Q: What does r2SCAN+rVV10 give for Cu2O (No. 63)?
A: The structural energy difference relative to the Pn-3m form is 95.36 meV/atom.

Q: What does HSE06 hybrid DFT give for Li2Tl2SSe3 (No. 5)?
A: The mean bond length at the Se site for 4-fold coordination is 2.607 Å.

Task: estimate the r2SCAN meta-GGA result for ZnMoN2 (P63mc) (+3% biaxial strain in the (10-10) plane).
Answer: volume 11.0 Å³ per atom

Task: estimate the MS2 result for CsAu3Se2 (P-3m1).
Answer: theoretical band gap 2.20 eV

Q: What does r2SCAN meta-GGA give for BeAg2I4 (No. 121)?
A: The theoretical band gap is 2.98 eV.

Task: estimate the HSE06 hybrid DFT result for Nb2CSi (No. 25).
Answer: transverse sound velocity vt of the polycrystalline aggregate 3.379 km/s and Debye temperature from elastic constants 465.3 K

Q: What does HSE06 hybrid DFT give for HfNbGe2 (No. 44)?
A: The lowest zone-centre optic mode frequency (negative when imaginary) is 64.00 cm^-1.

Task: estimate the r2SCAN meta-GGA result for LaEr2Ga (No. 123).
Answer: volume 28.5 Å³ per atom